Calculated properties

dehydrated a-SiO2 (strained, exposed Si sites, 1.4 free OH nm⁻²), O atom (bonded to C, and to Si of the surface) of intact adsorbed CF3COOH, surface coverage 0.69 nm⁻² by r2SCAN on r2SCAN+rVV10 geometries (remark: one small patch, and a learned potential made the glass; the surface is metastable, as it has a lower form; at best metastable, as a reacted form is lower) -> Bader atomic charge q(O) in the electronic ground state -1.26 e, final-state partial charge on O from Bader analysis, including the charge of the core hole -0.73 e, core-hole-induced increase in the adsorbate's Bader electron count (overestimates CT) 0.15
interstitial F in a-InGaZnO4 at a reduced density of 5.24 g/cm³, fluoride site in the -1 state, F–cation distances 2.11 Å (Ga), 2.17 Å (In), 2.25 Å (In), EF at the CB edge, vs. ½F2 by DD-PBE0 (remark: a learned potential made the glass; not checked against measurements; one site in one model) -> defect formation energy E^f[X^q] for q = -1 -3.39 eV